Computed values

| Crystal | Space group | Theory | Remark | Result |
|---|---|---|---|---|
| RePb2LiO6 | Fm-3m, no. 225 | GGA-PBEsol | without LO-TO splitting | highest zone-center phonon frequency 821 cm-1 |
| Pd2CoMn | Pmmm, no. 47 | GGA-PBE | - | net magnetic moment 1.6 μB/atom |